Simulation summary

With mBEEF, we obtain for FeNO4 (space group C2) a calculated bandgap of 1.64 eV.

With hybrid DFT (HSE06), we obtain for Y4Zn4AlPb (space group P4/m) (-1.6% biaxial strain in the (100) plane) a calculated bandgap of 0.00 eV.

With r2SCAN0, we obtain for Ba2SnTe3 (space group P-3m1) a calculated bandgap of 2.63 eV.

Calculations on Mn2SiGe (space group P21) with DFT-LDA yield a calculated bandgap of 0.00 eV.

With GW (G0W0@r2SCAN), we obtain for H2Cd2O3 (space group P-3m1) a calculated bandgap of 2.07 eV.

With hybrid DFT (HSE06), we obtain for BeZnSn2As4 (space group I-42m) a calculated bandgap of 0.82 eV.

Calculations on Mn9Cd3CN2 (space group P-3m1) with HSEsol yield a calculated bandgap of 0.00 eV.

Calculations on Ca2MnO3 (space group Immm) with DFT (r2SCAN) yield a calculated bandgap of 2.54 eV.

Calculations on Li2Ga2Se3S (space group Fmm2) with hybrid DFT (HSE06) yield a calculated bandgap of 2.76 eV.

With DFT (r2SCAN), we obtain for La4Ni6Au2SiGe7 (space group I-42m) (-1% biaxial strain in the (001) plane) a calculated bandgap of 0.00 eV.

With DFT (r2SCAN), we obtain for Sc3As2Se (space group P63/mmc) (-3% uniaxial strain along [0001]) a calculated bandgap of 0.00 eV.

With PBEsol+DMFT, we obtain for RbRh3O6 (space group C2/m) (on the lattice of RbCo3O6) a calculated bandgap of 0.00 eV.

With r2SCAN+D3(BJ), we obtain for CBrN (space group Pmmn) (-1.6% biaxial strain in the (010) plane) a calculated bandgap of 5.42 eV.

With DFT (PBEsol), we obtain for Hg2Zn2S3Te (space group Cm) (remark: doubtful: the gap is so narrow that the bands may be crossed or inverted) a calculated bandgap of 0.03 eV.

With hybrid DFT (HSE06), we obtain for Sc3Co2Zn (space group P4/mmm) a calculated bandgap of 0.00 eV.

Calculations on Be8CoIrAl2 (space group P-4m2) with hybrid DFT (HSE06) yield a calculated bandgap of 0.67 eV.